Computed values

Crystal; Space group; System; Functional; Result
SrO₂; I4/mmm; under 12 GPa pressure; PBEsol; average electron effective mass 0.55 mₑ
CdHgS2; Pna21; -1.5% biaxial strain in the (001) plane; r2SCAN; average electron effective mass 0.09 mₑ
RhCuF₆; P3̄1c; -; PBEsol; magnetic moment per atom 0.25 μ_B/atom
In₃PAs₂; P4/mmm; -; OFR2; electronic DOS in a window of about ±0.2 eV centered on the Fermi energy 0.435 states/eV per atom